Simulation summary

Calculations on an ordered monolayer of the thiol C10H5F17S (R-SH → RS* + ½ H2, R = 1H,1H,2H,2H-perfluorodecyl) on bare Ti(0001) (2.25 molecules per nm², 1 per cell) with rev-vdW-DF2 (remark: r2SCAN+rVV10's magnetism here may be an artefact; without spin, though the layer may be magnetic) yield a number of tail bonds in the gauche conformation of 0 per cell, an average number of bonds to the surface of 4 per molecule and an average distance from the adsorbate's S to the surface Ti atoms it is bonded to of 2.54 Å.
With rev-vdW-DF2, we obtain for an ordered monolayer of the amine C12H27N (R-NH2 → RNH2*, R = dodecyl) on clean AlN(10-10) surface (4.32 molecules per square nanometre, with 2 in the computational cell) (remark: protons moved, so the layer isn't quite the equation's product) a number of tail bonds in the gauche conformation of 0 per cell, an average number of bonds to the surface of 1 per molecule and an average distance from the adsorbate's N to the surface Al atoms it is bonded to of 1.85 Å.
Calculations on an ordered monolayer of the carboxylic acid C9H18O2 (R-COOH → RCOO* + H*, R = octyl, H* on a surface anion) on bare rutile TiO2(110) (2.61 molecules per square nanometre, with 1 in the computational cell) with rev-vdW-DF2 (remark: sensitive to the slab's thickness) yield a number of tail bonds in the gauche conformation of 0 per cell, an average number of bonds to the surface of 2 per molecule and an average distance from the adsorbate's O to the surface Ti atoms it is bonded to of 2.08 Å.